Crystal & Symmetry & Theory & Remark & Energy of mixing from GaP and AlP in the F-43m structure [meV/atom] \\
\hline
tetragonal ordered Al$_{0.5}$Ga$_{0.5}$P & P$\bar{4}$m2 & LDA (VWN) & doubtful: it includes the strain energy of another functional's geometry & 4.368 \\